DFT results

We ran r2SCAN+rVV10 on trigonal MoW₂Se₂S₄ (P3m1, trigonal) and found that its nearest neighbours (Mo–S) is 2.41 Å, its nearest neighbours (W–S) is 2.42 Å and its nearest neighbours (W–Se) is 2.51 Å.

In experiments on GeAs2Te4 (trigonal, R-3m), the density is 6.26 g/cm³ (X-ray density). When orthorhombic GeAs₂Te₄ (Pnma, orthorhombic) is calculated with r2SCAN+rVV10, the shear modulus is 10.4 GPa, the Young's modulus is 27.6 GPa, the Poisson ratio is 0.33, the density is 5.95 g/cm³, the hydrostatic bulk modulus is 24.6 GPa and the universal anisotropy index is 27.

We ran r²SCAN on cubic PtSr₂ (Fm-3m, cubic) and found that its bulk modulus is 38 GPa.

We ran HSE06 on orthorhombic RbGe₂Cl₅ (Cmcm, orthorhombic) and found that its computed least direct gap is 2.87 eV and its computed band gap with spin-orbit coupling is 2.84 eV.

When monoclinic C₆H₁₈I₄N₂Pb (P2₁/c, monoclinic) is calculated with r2SCAN+rVV10, the shear modulus is 7.1 GPa, the Young's modulus is 18.3 GPa, the Poisson ratio is 0.29, the density is 3.30 g/cm³, the hydrostatic bulk modulus is 14.3 GPa and the universal anisotropy index is 0.71.

We ran r²SCAN on Ni2PdZn8 (Cmmm) and found that its permittivity at 633 nm (ε1) is -9.6 and its permittivity at 633 nm (ε2) is 11.

We ran r2SCAN+rVV10 on monoclinic CrY₂Tl₃Se₆ (C2/m, monoclinic) and found that its sizes of spin moments (with spin-orbit coupling, Cr) is 2.98 μB.

When triclinic Bi₈Sn₃ (P-1, triclinic) is calculated with r2SCAN+rVV10, the states at the Fermi level per eV per atom of its element (Sn 5s) is 0.092, the states at the Fermi level per eV per atom of its element (Sn 5p) is 0.32, the states at the Fermi level per eV per atom of its element (Bi 6s) is 0.036 and the states at the Fermi level per eV per atom of its element (Bi 6p) is 0.42.